At the hybrid DFT (HSE06) level, Sr₄ZrTi₃O₁₂(001) surface (space group P4/mmm, No. 123) (SrO termination above TiO₂, SrO, TiO₂, SrO and TiO₂, from the bulk band edges) shows an electron affinity χ of 1.2 eV.

At the r2SCAN+U level, Rb₂NaCoF₆(011) surface (space group Immm, No. 71) (half a plane of Na termination above Rb, from the bulk band edges) shows an electron affinity χ of 3.5 eV.